Calculated properties

## Al3BiAsSb (space group P3m1), Pb dopant on an Al site (Pb(Al)) (next to 1 As and 3 Sb), sublattice concentration 1/12
HSE06 results
calculated gap between the highest occupied and lowest unoccupied levels: 0.000 eV

## ZnCd3O4 (space group P-43m), Mg dopant on a Zn site (Mg(Zn)), sublattice concentration 1/4
PBEsol results
calculated gap between the highest occupied and lowest unoccupied levels: 0.000 eV

## BaB6 (barium boride) (space group Pm-3m), Cs dopant on a Ba site (Cs(Ba)), sublattice concentration 1/4
TPSS results
calculated gap between the highest occupied and lowest unoccupied levels: 0.000 eV

## BiSb5Te6 (space group P3m1), Se substituting for Te (site 1 of 6), 1 in 18
HSE06@PBE results
remark: doubtful: the step to a band edge, which was taken from another method's bands, may not hold here
calculated gap between the highest occupied and lowest unoccupied levels: 0.092 eV

## GeSi5N8 (space group Pm), Se dopant on a N site (Se(N)) (site 7 of 8), sublattice concentration 1/16
GFN1-xTB (tight binding) results
calculated gap between the highest occupied and lowest unoccupied levels: 0.000 eV

## Ga4PAs2Sb (space group Pm), neutral Sb on the As site (Sb(As)) (site 1 of 2), biaxial ε∥ = -2.4%, (001) plane in the ordered lattice's basis, cell size 32 atoms
PBE results
calculated gap between the highest occupied and lowest unoccupied levels: 0.084 eV

## Cd3SSeTe (space group Imm2), neutral S-on-Se antisite, 30-atom cell
HSE06@PBE results
calculated gap between the highest occupied and lowest unoccupied levels: 1.220 eV

## Zn6S4SeTe (space group P3m1)
PBEsol results
calculated gap between the highest occupied and lowest unoccupied levels: 0.185 eV